Computed values

compound, space group, system, functional, ρ [g/cm^3], mean nearest-neighbour distance [Å], cell length a [Å], unit cell dimension c [Å], shortest interatomic distance involving Zn [Å], experiment
4H-ZnS, P63mc, started as P63mc, DFT-PBEsol, 4.204, 2.320, 3.787, 12.40, 2.319, "a = 3.82, c = 12.48 Å (4H); ZnS (hexagonal, P63mc): density 3980 kg/m³ (298 K)"